{"compound": "monoclinic (P21/c) Hf0.75Zr0.25O2 with Si on 6.25% of the cation sites", "system": "stress-free, one quasi-random Hf23Zr7Si2O64 cell", "method": "PBEsol", "remark": "not checked against measurements", "direction-averaged optical permittivity": 4.93}
{"compound": "Tm-doped tetragonal (P42/nmc) Hf0.5Zr0.5O2 with Tm on 12.5% of cation sites and compensating vacancies on 3.12% of O sites", "system": "fully relaxed Hf14Zr14Tm4O62 supercell, one special quasi-random structure", "method": "r2SCAN+rVV10", "remark": "not checked against measurements; the tetragonal cell is distorted, and is tetragonal only on average", "direction-averaged optical permittivity": 4.81}
{"compound": "monoclinic (P21/c) ZrO2 with Sr on 6.25% of the cation sites and Ta on 12.5% of the cation sites", "system": "stress-free, one quasi-random Zr26Ta4Sr2O64 cell", "method": "HSE06", "remark": "not checked against measurements", "direction-averaged optical permittivity": 4.52}
{"compound": "monoclinic (P21/c) ZrO2 with N on 1.56% of the anion sites and Cl on 1.56% of the anion sites", "system": "stress-free, Zr32O62NCl cell", "method": "LDA", "remark": "not checked against measurements", "direction-averaged optical permittivity": 5.41}
{"compound": "strontium and niobium co-doped tetragonal-phase HfO2 (P42/nmc), at 3.12% and 6.25% of cation sites, respectively", "system": "fully relaxed Hf29Nb2SrO64 supercell, one special quasi-random structure", "method": "r2SCAN+rVV10", "remark": "not checked against measurements; the tetragonal cell is distorted, and is tetragonal only on average", "direction-averaged optical permittivity": 4.84}
{"compound": "P21/c monoclinic phase of Hf0.5Zr0.5O2 with La dopants on 6.25% of cation sites and W co-dopants on 3.12%", "system": "fully relaxed Zr15Hf14La2WO64 supercell, one special quasi-random structure", "method": "HSE06", "remark": "not checked against measurements", "direction-averaged optical permittivity": 4.42}
{"compound": "Al-substituted ZrO2 in the tetragonal P42/nmc structure (6.25% of cation sites, filled layer by layer in adjacent planes normal to the polar phase's c axis) with charge-balancing vacancies on 1.56% of the O sublattice", "system": "σ = 0, Zr30Al2O63 supercell", "method": "HSE06", "remark": "not checked against measurements", "direction-averaged optical permittivity": 4.62}
{"compound": "aluminum and tantalum co-doped tetragonal-phase Hf0.5Zr0.5O2 (P42/nmc), at 6.25% and 6.25% of cation sites, respectively", "system": "in-plane cell vectors of the polar phase's (001) plane scaled by 0% biaxial strain, own orientation of lowest energy, one special quasi-random Hf14Zr14Al2Ta2O64 cell", "method": "r2SCAN+rVV10", "remark": "not checked against measurements; the tetragonal cell is distorted, and is tetragonal only on average", "direction-averaged optical permittivity": 4.83}
{"compound": "tetragonal (P42/nmc) HfO2 with Y on 6.25% of the cation sites and W on 3.12% of the cation sites", "system": "stress-free, one quasi-random Hf29Y2WO64 cell", "method": "r2SCAN+rVV10", "remark": "not checked against measurements; the tetragonal cell is distorted, and is tetragonal only on average", "direction-averaged optical permittivity": 4.75}
{"compound": "monoclinic (P21/c) HfO2 with N on 3.12% of the anion sites and H on 3.12% of the anion sites", "system": "stress-free, Hf32O60N2H2 cell", "method": "LDA", "remark": "not checked against measurements", "direction-averaged optical permittivity": 5.10}
{"compound": "P21/c monoclinic phase of HfO2 with Sc dopants on 6.25% of cation sites and V co-dopants on 6.25%", "system": "fully relaxed Hf28Sc2V2O64 supercell, one special quasi-random structure", "method": "PBEsol", "remark": "not checked against measurements", "direction-averaged optical permittivity": 5.32}
{"compound": "polar orthorhombic (Pca21) HfO2 with Al on 9.38% of the cation sites and V on 9.38% of the cation sites", "system": "fully relaxed Hf26Al3V3O64 supercell, one special quasi-random structure", "method": "r2SCAN+rVV10", "remark": "not checked against measurements", "direction-averaged optical permittivity": 4.95}